* reaction H2O2* → 2 OH* on Ir(111) precovered with 1.9 (EtCp) per nm², surface cell area 1.61 nm²: harmonic transition-state theory on optB88-vdW//rev-vdW-DF2 (remark: the same calculation in rev-vdW-DF2 missed its lab check on clean surfaces' barriers; any barrier to entering the layer is left out) log10 of the reactive sticking probability at 300 °C, assuming no blocking by the layer 0.0
* the reaction N2H4* → NH2NH* + H* on Mo(321) precovered with 2.4 (Cp) per nm², 1.67 nm² cell: harmonic transition-state theory on optB88-vdW//rev-vdW-DF2 (remark: the same calculation in rev-vdW-DF2 missed its lab check on clean surfaces' barriers; the layer has a lower arrangement that the search missed; any barrier to entering the layer is left out) log10 of the reactive sticking probability at 300 °C, assuming no blocking by the layer 0.0
* reaction H2* → 2 H* on Si-terminated tetragonal WSi2(112) precovered with 14.5 Si per nm², surface cell area 1.24 nm²: harmonic transition-state theory on RPBE//rev-vdW-DF2 (remark: the surface itself rearranges; the layer rearranges into a lower form than its reference; the search may have missed a lower arrangement of the layer) log10 of the reaction probability per gas-surface collision at 300 °C -5.5
* reaction Ni(CH2CHCH2)(Cp)* → Ni(Cp)* + CH2CHCH2* on Ni/Si-terminated NiSi(111) precovered with 4.3 I per nm², surface cell area 1.16 nm²: harmonic transition-state theory on rev-vdW-DF2 (remark: this method missed its lab check on clean surfaces' barriers; the layer rearranges into a higher form than its reference, and a lower one may exist; any barrier to entering the layer is left out; may be too fast, as any rise to the separated fragments isn't counted) log10 of the reactive sticking probability at 300 °C, assuming no blocking by the layer -8.5
* loss of one H atom from adsorbed CH3CH2I to the Ru(0001) surface, leaving CH2CH2I* and H*, at a CO precoverage of 9.8 per nm², surface cell area 1.02 nm²: harmonic transition-state theory on r2SCAN+rVV10//rev-vdW-DF2 (remark: the same calculation in rev-vdW-DF2 missed its lab check on clean surfaces' barriers; any barrier to entering the layer is left out; only an estimate, as no saddle converged; further bonds break past the saddle) log10 of the reactive sticking probability at 300 °C, assuming no blocking by the layer -0.4
* the reaction Rh(acac)(CO)2* → Rh(CO)2* + acac* on Rh(111) precovered with 6.4 CH3 per nm², 1.57 nm² cell, acac: acetylacetonate: harmonic transition-state theory on optB88-vdW//rev-vdW-DF2 (remark: the same calculation in rev-vdW-DF2 missed its lab check on clean surfaces' barriers; any barrier to entering the layer is left out; DFT didn't follow the whole path; may be too fast, as any rise to the separated fragments isn't counted) log10 of the reactive sticking probability at 300 °C, assuming no blocking by the layer -8.9
* the reaction Sc(MeCp)3* → Sc(MeCp)2* + (MeCp)* on Al/Sc-terminated Al3Sc(111) precovered with 15.3 Al per nm², 2.03 nm² cell: harmonic transition-state theory on RPBE//rev-vdW-DF2 (remark: the barrier may be too high, as the path starts above the reactants' lowest state; only an estimate, as no saddle converged; may be too fast, as any rise to the separated fragments isn't counted) log10 of the reaction probability per gas-surface collision at 300 °C -19.5
* reaction Cu(hfac)(cod)* → Cu(cod)* + hfac* on Al-terminated θ-CuAl2(001) precovered with 3.8 C2H5 per nm², 1.83 nm² cell, cod: 1,5-cyclooctadiene, hfac: hexafluoroacetylacetonate: harmonic transition-state theory on rev-vdW-DF2 (remark: this method missed its lab check on clean surfaces' barriers; the layer rearranges into a higher form than its reference, and a lower one may exist; may be too fast, as any rise to the separated fragments isn't counted) log10 of the reactive sticking probability at 300 °C, assuming no blocking by the layer 0.0